First-principles data

According to r2SCAN meta-GGA, a Ga atom (bonded to 5 O; 3.74 Å from the defect) at interstitial H (charge -1; as H on metal; nearest metals Ga at 1.7 Å, In at 1.8 Å, Ga at 2.3 Å, In at 2.8 Å and Ga at 3.6 Å) in amorphous In-Ga oxide (In:Ga = 1:5) (remark: such values missed their lab check; a learned potential made the glass; usually not the lowest form at this charge) has a ⁷¹Ga QCC (C_Q) of 19.6 MHz and an electric field gradient asymmetry parameter of 0.82.
At the r2SCAN meta-GGA level, a Ga atom (bonded to 4 O; 3.96 Å from the defect) at interstitial H (charge +1; as a hydroxyl; nearest metals Ga at 2.3 Å, Ga at 2.6 Å, Ga at 2.7 Å, Ga at 3.1 Å and Ga at 3.3 Å) in a-GaZnO (Ga:Zn = 2:1) (remark: such values missed their lab check; a learned potential made the glass; includes a lasting rearrangement of the glass) shows a ⁷¹Ga QCC (C_Q) of -14.3 MHz and an electric field gradient asymmetry parameter of 0.10.
According to r2SCAN meta-GGA, a Ga atom (neighbours O at 1.82, 1.85, 1.85 and 1.91 Å; nearest metal Ga at 2.87 Å; 2.93 Å from the defect) at an O vacancy (charge +2; the missing O was bonded to 2 Ga; nearest metals Ga at 2.5 Å, Ga at 2.9 Å, Ga at 3.2 Å, Ga at 3.4 Å and Ga at 3.6 Å) in Ga2O3 in the amorphous state (remark: such values missed their lab check; a learned potential made the glass; includes a lasting rearrangement of the glass) has a ⁷¹Ga QCC (C_Q) of 26.6 MHz and an electric field gradient asymmetry parameter of 0.76.
According to r2SCAN meta-GGA, a Ga atom (bonded to 4 O; to 5 O without the defect; 3.30 Å from the defect) at an O vacancy holding one H (charge -1; as H on metal; the missing O was bonded to 2 Ga and 2 Zn; nearest metals Zn at 1.6 Å, Ga at 1.8 Å, Ga at 2.1 Å, Zn at 2.2 Å and Ga at 3.2 Å) in a-GaZnO (Ga:Zn = 5:1) (remark: such values missed their lab check; a learned potential made the glass; metals trap two of the electrons) has a ⁷¹Ga QCC (C_Q) of -21.1 MHz and an electric field gradient asymmetry parameter of 0.80.
According to LAK on r2SCAN geometries, a Ga atom (bonded to 4 O; 2.92 Å from the defect) at an O vacancy with one H 2.4 Å away (charge -1; as H on metal; the missing O was bonded to 1 Ga and 2 Zn; the metals nearest to the vacant site are Ga at 1.4 Å, Zn at 1.6 Å, Zn at 1.7 Å, Ga at 3.3 Å and Ga at 3.4 Å) in a-GaZnO (Ga:Zn = 1:1) (remark: such values missed their lab check; a learned potential made the glass; metals trap two of the electrons) has a ⁷¹Ga QCC (C_Q) of -15.2 MHz.
At the HSE06 on r2SCAN geometries level, a Ga atom (bonded to 5 O; to 4 O without the defect; 2.59 Å from the defect) at an O vacancy with one H 2.6 Å away (charge -1; as H on metal; the missing O was bonded to 1 In, 1 Ga and 1 Zn; the metals nearest to the vacant site are In at 1.5 Å, Ga at 1.6 Å, Ga at 2.6 Å, Ga at 3.5 Å and Ga at 3.6 Å) in InGaZnO4 in the amorphous state (remark: such values missed their lab check; a learned potential made the glass; the structure isn't a minimum in HSE06; metals trap two of the electrons, and in HSE06 such forms are almost never as stable as charge +1) shows a ⁷¹Ga QCC (C_Q) of 31.2 MHz.
According to LAK on r2SCAN geometries, a Ga atom (bonded to 4 O; 3.49 Å from the defect) at interstitial H (charge -1; as a hydroxyl; nearest metals Ga at 2.5 Å, Ga at 2.6 Å, In at 2.9 Å, In at 3.1 Å and Ga at 3.3 Å) in a-InGaO (In:Ga = 1:2) (remark: such values missed their lab check; a learned potential made the glass; it may ionize in a larger cell; metals trap two of the electrons, and in HSE06 such forms are almost never as stable as charge +1) has a ⁷¹Ga QCC (C_Q) of 14.7 MHz.
According to r2SCAN meta-GGA, a Ga atom (bonded to 5 O at 1.88 to 2.32 Å) in amorphous In-Ga-Zn oxide (In:Ga:Zn = 3:2:1) (defect-free, quenched sample 5) (remark: such values missed their lab check; a learned potential made the glass) has a ⁷¹Ga QCC (C_Q) of -16.8 MHz and an electric field gradient asymmetry parameter of 0.26.